First-principles data

Calculations on the gas-phase ligand exchange ZrF4 + BCl3 → ZrClF3 + BCl2F with ωB97X-D3(BJ) yield a Zr-F distance (reacting bond in the first reactant) of 1.90 Å, a Zr-F Mayer bond order (reacting bond in the first reactant) of 0.92, a Hirshfeld charge on the Zr in the first reactant of 1.06 e, a B-Cl distance (reacting bond in the second reactant) of 1.74 Å, a B-Cl Mayer bond order (reacting bond in the second reactant) of 1.33 and a Hirshfeld charge on the B in the second reactant of 0.16 e.